formula, space group, theory, remark, formation energy from the elements [eV per atom], lab value
SiSe2, P63/mmc, r²SCAN+D3(BJ), doubtful: it relaxed to a cell whose proportions differ from the given one's by over 8%, 0.04, "SiSe2 (phase not stated): formation enthalpy = -177.6 kJ/mol (single crystal, 298.15 K, fluorine combustion calorimetry)"
tetragonal KScNb₂O₆, "I4̄2m, #121", DFT-PBEsol, -, -2.66, -
trigonal WTa₃N₄, "P3̄m1, #164", DFT (LDA), -, -1.26, -
monoclinic Ta₂CN, "C2/m, #12", DFT (LDA), -, -1.17, -
Ni2In-type dimagnesium stannide, "P6₃/mmc, #194", SevenNet-l3i5 (machine-learned potential), -, -0.13, Mg2Sn (Fm-3m): formation enthalpy = -78.4 kJ/mol
monoclinic YSc₄AlN₆, "Cm, #8", DFT (LDA), doubtful: it includes the strain energy of another functional's geometry, -2.03, -
monoclinic hafnium zirconate (HfZrO₄), "Pc, #7", DFT-PBE, -, -3.44, -
trigonal InGa₂SbAs₂, "P3m1, #156", DFT-PBE, doubtful: it includes the strain energy of another functional's geometry, -0.22, -